formula; system; method; remark; log10 of an upper bound on the high-pressure rate constant in s⁻¹ (200 °C); log10 of an upper bound on the high-pressure rate constant in s⁻¹ (300 °C); log10 of an upper bound on the high-pressure rate constant in s⁻¹ (400 °C)
the gas-phase reaction InMe2(NH2) → InMe(NH2) + Me; -; a collision-limit estimate on CCSD(T)//PBE0-D3(BJ); not checked against measurements; -11.1; -5.9; -2.2
gas-phase reaction FeCpI(CO)2 → FeCpI(CO) + CO; -; a collision-limit estimate on r2SCAN-D4//PBE0-D3(BJ); "not checked against measurements; a ground state's spin is unsure"; 1.4; 4.5; 6.6
gas-phase reaction [AlMeCl2]2 → 2 AlMeCl2; -; a collision-limit estimate on ωB97M-V//PBE0-D3(BJ); not checked against measurements; 4.5; 6.9; 8.6
gas-phase reaction SeH(NMe2) → SeH + NMe2; -; a collision-limit estimate on PBE0-D3(BJ); not checked against measurements; -3.1; 0.6; 3.1
the gas-phase reaction AlHI2 → AlI2 + H; -; a collision-limit estimate on PBE0-D3(BJ); not checked against measurements; -18.0; -11.9; -7.7
gas-phase reaction ZnMe(OH) → Zn(OH) + Me; -; a collision-limit estimate on CCSD(T)//PBE0-D3(BJ); not checked against measurements; -18.9; -12.6; -8.1
gas-phase reaction LaCl3(NCMe) → LaCl3 + MeCN; NCMe: acetonitrile; a collision-limit estimate on ωB97M(2)//PBE0-D3(BJ); not checked against measurements; 4.6; 6.7; 8.2
gas-phase reaction TeH(OMe) → TeH + OMe; -; a collision-limit estimate on PBE0-D3(BJ); "not checked against measurements; spin-orbit coupling is treated only roughly"; -3.5; 0.1; 2.6
the gas-phase reaction Bi(OtBu)3 → Bi(OtBu)2 + OtBu; -; a collision-limit estimate on PBE0-D3(BJ); not checked against measurements; -8.3; -3.2; 0.3
gas-phase reaction Hf(NEt2)4 → Hf(NEt2)3 + NEt2; -; a collision-limit estimate on ωB97M-V//PBE0-D3(BJ); not checked against measurements; -23.1; -15.4; -10.1
gas-phase reaction TaF2Cl3 → TaFCl3 + F; -; a collision-limit estimate on ωB97M-V//PBE0-D3(BJ); not checked against measurements; -40.2; -30.0; -22.9
gas-phase reaction Fe(CO)4(py) → Fe(CO)3(py) + CO; py: pyridine; a collision-limit estimate on PBE0-D3(BJ); "not checked against measurements; a ground state's spin is unsure"; 7.5; 9.6; 11.1